VNi14Pt [P4/mmm] by r2SCAN → unsigned on-site spin magnetic moment (V, w/ SOC) 1.23 Bohr magnetons, unsigned on-site spin magnetic moment (Pt, w/ SOC) 0.27 Bohr magnetons, total spin moment M_spin with spin–orbit coupling (SOC) 7.13 μB per formula unit
RbAgPbCl6 [P312] by r²SCAN+rVV10 shifted to the HSE06 gap → ordinary refractive index at 589 nm 1.79, n (E ∥ c, λ = 589 nm) 1.78
La2Ni9Zn [Cmmm] by r2SCAN → magnetization M 0.2 μB/atom
Sc3AlO [Pm-3m] by r2SCAN → formation energy from the elements -1.6 eV atom⁻¹